DFT results

ωB97M-V without VV10//ωB97X-D3(BJ) gives gaseous OsO2F2 (name: difluorodioxoosmium) an electric dipole moment of 1.54 D. ωB97M-V without VV10//ωB97X-D3(BJ) gives gaseous PH2(OiPr) (name: isopropoxyphosphine) an electric dipole moment of 1.95 D. PBE0-D3(BJ) gives gaseous Ti(OEt)4 an electric dipole moment of 0.45 D, a HOMO energy level of -7.48 eV, a calculated HOMO-LUMO energy gap of 6.90 eV, a zero point energy of 737.7 kJ mol⁻¹, a standard entropy S° at 298 K of 611 J/(mol K) and a harmonic vibrational frequency of the most intense IR band of 1177 1/cm. ωB97X-D3(BJ) gives gaseous Si(OH)3(OC(O)(CH3)) an electric dipole moment of 2.76 D. ωB97X-D3(BJ) predicts that gaseous RuH(acac)2(NH2)(CO) (acac: acetylacetonate) (remark: a species has a lower, rearranged form) has an electric dipole moment of 0.77 D. scalar-relativistic r2SCAN gives a free pair of neutral manganese and gold atoms (lowest electronic state found, positive if the Au end is positive) a dipole at 2.2 Å internuclear separation of -1.49 D. scalar-relativistic r2SCAN predicts that a free pair of neutral technetium and palladium atoms (lowest electronic state found, positive if the Pd end is positive) has a dipole at 0.7 Å internuclear separation of -2.79 D, a dipole at 0.8 Å internuclear separation of -2.71 D, a dipole at 0.9 Å internuclear separation of -2.93 D, a dipole at 1 Å internuclear separation of -3.08 D, a dipole at 1.1 Å internuclear separation of 0.12 D and a dipole at 1.2 Å internuclear separation of 0.00 D. PBE0-D3(BJ) predicts that gaseous In(iPr-amd) (iPr-amd: N,N'-diisopropylacetamidinato) has an electric dipole moment of 2.11 D, a HOMO energy level of -5.58 eV, a calculated HOMO-LUMO energy gap of 4.43 eV, a zero point energy of 637.8 kJ mol⁻¹, a standard entropy S° at 298 K of 511 J/(mol K) and a harmonic vibrational frequency of the most intense IR band of 1564 1/cm. scalar-relativistic r2SCAN predicts that an isolated pair of neutral V and Lu atoms (lowest electronic state found, positive if the Lu end is positive) has a dipole at 0.3 Å internuclear separation of -1.88 D, a dipole at 0.35 Å internuclear separation of 1.91 D, a dipole at 0.4 Å internuclear separation of 2.45 D, a dipole at 0.45 Å internuclear separation of 2.09 D, a dipole at 0.5 Å internuclear separation of 1.68 D and a dipole at 0.6 Å internuclear separation of 0.62 D. scalar-relativistic r2SCAN gives an isolated pair of neutral Sc and Te atoms (lowest electronic state found, positive if the Te end is positive) a dipole at 0.25 Å internuclear separation of 0.86 D, a dipole at 0.3 Å internuclear separation of 2.42 D, a dipole at 0.35 Å internuclear separation of 1.17 D, a dipole at 0.4 Å internuclear separation of 1.01 D, a dipole at 0.45 Å internuclear separation of -4.46 D and a dipole at 0.5 Å internuclear separation of -5.56 D. ωB97X-D3(BJ) gives gaseous Pt(SiH3)2Cl2(CO) (remark: a species has a lower, rearranged form) an electric dipole moment of 5.55 D. scalar-relativistic r2SCAN predicts that a free pair of neutral chromium and bismuth atoms (lowest electronic state found, positive if the Bi end is positive) has a dipole at 1.3 Å internuclear separation of -1.12 D, a dipole at 1.4 Å internuclear separation of -0.86 D, a dipole at 1.5 Å internuclear separation of -0.54 D, a dipole at 1.6 Å internuclear separation of -0.97 D, a dipole at 1.8 Å internuclear separation of -2.12 D and a dipole at 2 Å internuclear separation of -2.81 D. rev-vdW-DF2 gives gaseous Ti(dme)Cl4 (from the crystal with space group I-42d, 4 formula units per primitive cell) an electric dipole moment of 7.24 D, a mean distance between bonded titanium and chlorine atoms of 2.257 Å and a mean distance between bonded titanium and oxygen atoms of 2.286 Å. scalar-relativistic r2SCAN gives a free pair of neutral calcium and antimony atoms (lowest electronic state found, positive if the Sb end is positive) a dipole at 2 Å internuclear separation of -5.79 D, a dipole at 2.2 Å internuclear separation of -7.63 D, a dipole at 2.4 Å internuclear separation of -6.58 D and a dipole at 2.6 Å internuclear separation of -7.14 D. PBE0-D3(BJ) predicts that gaseous NbO(OH)3 has an electric dipole moment of 0.50 D, a HOMO energy level of -9.36 eV, a calculated HOMO-LUMO energy gap of 8.53 eV, a zero point energy of 111.8 kJ mol⁻¹, a standard entropy S° at 298 K of 344 J/(mol K) and a harmonic vibrational frequency of the most intense IR band of 3938 1/cm. PBE0-D3(BJ) gives gaseous WO2(OtBu)2 an electric dipole moment of 4.67 D, a HOMO energy level of -8.36 eV, a calculated HOMO-LUMO energy gap of 7.49 eV, a zero point energy of 678.3 kJ mol⁻¹, a standard entropy S° at 298 K of 552 J/(mol K) and a harmonic vibrational frequency of the most intense IR band of 999 1/cm.